Formula	Case	Functional	Remark	Result
5-layer stack of MoS2 in AbA CaC BcB CaC AbA stacking	sites lettered from the bottom, anions in capitals	rev-vdW-DF2	not checked against measurements	V_2 − V_1 (mean electrostatic potential at each layer's atoms, layers numbered from the bottom) 71.2 mV; V_3 − V_2 (mean electrostatic potential at each layer's atoms, layers numbered from the bottom) 62.0 mV; V_4 − V_3 (mean electrostatic potential at each layer's atoms, layers numbered from the bottom) -62.0 mV; V_5 − V_4 (mean electrostatic potential at each layer's atoms, layers numbered from the bottom) -71.2 mV
5-layer stack of WSe2 in AbA CaC BcB CaC AcA stacking	sites lettered from the bottom, anions in capitals	LDA	not checked against measurements	V_2 − V_1 (mean electrostatic potential at each layer's atoms, layers numbered from the bottom) 77.8 mV; V_3 − V_2 (mean electrostatic potential at each layer's atoms, layers numbered from the bottom) 63.4 mV; V_4 − V_3 (mean electrostatic potential at each layer's atoms, layers numbered from the bottom) -62.0 mV; V_5 − V_4 (mean electrostatic potential at each layer's atoms, layers numbered from the bottom) -14.4 mV
a 4-layer stack of H-MoTe2 in AbA BcB CaC AbA stacking	sites lettered from the bottom, anions in capitals	rev-vdW-DF2	not checked against measurements	V_2 − V_1 (mean electrostatic potential at each layer's atoms, layers numbered from the bottom) -47.6 mV; V_3 − V_2 (mean electrostatic potential at each layer's atoms, layers numbered from the bottom) -58.8 mV; V_4 − V_3 (mean electrostatic potential at each layer's atoms, layers numbered from the bottom) -66.0 mV
WS2 (4 ML, layer sequence AbA BcB CbC BaB)	sites lettered from the bottom, anions in capitals	optB86b-vdW	not checked against measurements	V_2 − V_1 (mean electrostatic potential at each layer's atoms, layers numbered from the bottom) -49.8 mV; V_3 − V_2 (mean electrostatic potential at each layer's atoms, layers numbered from the bottom) -0.6 mV; V_4 − V_3 (mean electrostatic potential at each layer's atoms, layers numbered from the bottom) -63.8 mV
4-layer stack of BN in Ab Bc Cb Ac stacking	sites lettered from the bottom, anions in capitals	HSE06 on r2SCAN+rVV10 geometries	not checked against measurements	V_2 − V_1 (mean electrostatic potential at each layer's atoms, layers numbered from the bottom) 132.8 mV; V_3 − V_2 (mean electrostatic potential at each layer's atoms, layers numbered from the bottom) 0.0 mV; V_4 − V_3 (mean electrostatic potential at each layer's atoms, layers numbered from the bottom) -132.8 mV
8-layer MoSe2 slab with the stacking sequence AbA BcB CaC AbA BcB CaC AbA BcB	sites lettered from the bottom, anions in capitals	LDA	not checked against measurements	V_2 − V_1 (mean electrostatic potential at each layer's atoms, layers numbered from the bottom) -53.7 mV; V_3 − V_2 (mean electrostatic potential at each layer's atoms, layers numbered from the bottom) -69.0 mV; V_4 − V_3 (mean electrostatic potential at each layer's atoms, layers numbered from the bottom) -68.9 mV; V_5 − V_4 (mean electrostatic potential at each layer's atoms, layers numbered from the bottom) -68.9 mV; V_6 − V_5 (mean electrostatic potential at each layer's atoms, layers numbered from the bottom) -68.9 mV; V_7 − V_6 (mean electrostatic potential at each layer's atoms, layers numbered from the bottom) -69.0 mV